{"formula": "AuAg4Zn4", "sg": "I4/mmm", "case": "(110) surface, 6.2 Å film", "xc": "SevenNet-0 (machine-learned potential)", "γ_surf [J m⁻²]": 0.84}
{"formula": "sodium hexafluoroscandate (Na3ScF6)", "sg": "No. 14", "case": "(001) surface plane, film thickness 8.1 Å", "xc": "PET-MAD-S 1.6 (machine-learned potential)", "γ_surf [J m⁻²]": 0.53}
{"formula": "HfZrAs2S2", "sg": "No. 44", "case": "(100) surface plane, film thickness 7.1 Å", "xc": "HISS", "remark": "doubtful: it includes the strain energy of another functional's geometry", "γ_surf [J m⁻²]": 1.48}
{"formula": "VMoTaO6", "sg": "P-421m", "case": "(001) surface, 17.1 Å film", "xc": "PBEsol", "γ_surf [J m⁻²]": 2.26}
{"formula": "Mg-Ru-Rh-Sn compound Mg3RuRh2Sn3", "sg": "No. 189", "case": "(10-10) surface plane, film thickness 13.0 Å", "xc": "r²SCAN+D3(BJ)-ATM", "γ_surf [J m⁻²]": 1.51}
{"formula": "rhenium iron phosphide (ReFeP)", "sg": "No. 62", "case": "(010) surface plane, film thickness 5.6 Å", "xc": "PBEsol", "γ_surf [J m⁻²]": 3.17}
{"formula": "barium palladium germanide (BaPdGe)", "sg": "No. 198", "case": "(001) surface plane, film thickness 13.5 Å", "xc": "WC", "remark": "doubtful: it includes the strain energy of another functional's geometry", "γ_surf [J m⁻²]": 1.03}
{"formula": "titanium zinc germanide (Ti2ZnGe3)", "sg": "No. 38", "case": "(010) surface plane, film thickness 5.5 Å", "xc": "HSE06", "remark": "doubtful: it includes the strain energy of another functional's geometry", "γ_surf [J m⁻²]": 1.96}